Simulation summary

We ran DD-r2SCAN on Mo_Ge in rutile germania (total spin moment of 2 μB in the 0 charge state and 3 μB in the -1 charge state) and found that its mass-weighted displacement ΔQ between the charge states (0/-1) is 0.88 amu^½ Å and its largest displacement of an atom between the charge states (0/-1) is 0.07 Å. We ran r2SCAN on Co_Ti in anatase titanium dioxide (space group I4₁/amd, No. 141) (total spin moment of 2 μB in the +1 charge state and 1 μB in the 0 charge state) (remark: the same atoms are lower as another defect) and found that its mass-weighted displacement ΔQ between the charge states (+1/0) is 1.77 amu^½ Å and its largest displacement of an atom between the charge states (+1/0) is 0.15 Å. We ran HISS on a C_Si-Crᵢ pair in silicon (Si) (total magnetic moment 5 μB for q = +1 and 4 μB for q = 0, metastable configuration at q = 0) (remark: the pair isn't bound at some charges; a lower electronic state isn't ruled out) and found that its mass-weighted displacement ΔQ between the charge states (+1/0) is 0.80 amu^½ Å and its largest displacement of an atom between the charge states (+1/0) is 0.07 Å. We ran HSE06 on C_Al in α-aluminum oxide (space group R3̄c, No. 167) (total spin moment of 2 μB in the +3 charge state and 1 μB in the +2 charge state) and found that its mass-weighted displacement ΔQ between the charge states (+3/+2) is 1.57 amu^½ Å and its largest displacement of an atom between the charge states (+3/+2) is 0.14 Å. We ran DD-r2SCAN on a Nb_Hf-Si_Hf pair in baddeleyite-type hafnia (total magnetic moment 2 μB for q = -1 and 1 μB for q = -2, metastable configuration at q = -2) and found that its mass-weighted displacement ΔQ between the charge states (-1/-2) is 2.54 amu^½ Å and its largest displacement of an atom between the charge states (-1/-2) is 0.14 Å. When Sb_Hf in hafnon (hafnium silicate) (total spin moment of 1 μB in the -2 charge state and 0 μB in the -3 charge state) is calculated with r2SCAN (remark: one charge is never the lowest (negative U)), the mass-weighted displacement ΔQ between the charge states (-2/-3) is 10.25 amu^½ Å and the largest displacement of an atom between the charge states (-2/-3) is 1.39 Å. When a Hf_Al-v_N pair in aluminum nitride (AlN) (total spin moment of 1 μB in the +3 charge state and 0 μB in the +2 charge state) is calculated with HISS (remark: the pair isn't bound at some charges), the mass-weighted displacement ΔQ between the charge states (+3/+2) is 3.05 amu^½ Å and the largest displacement of an atom between the charge states (+3/+2) is 0.48 Å. We ran HISS on a vacancy of Mg in MgO (space group Fm-3m) (net spin 3 μB at charge +1 and 2 μB at charge 0) and found that its mass-weighted displacement ΔQ between the charge states (+1/0) is 1.61 amu^½ Å and its largest displacement of an atom between the charge states (+1/0) is 0.15 Å.